First-principles data

1. ordered SnMoS0.5Se3.5 [P3m1, No. 156], -0.8% (11-20) biaxial strain: rev-vdW-DF2 V/N 22.3 Å3/atom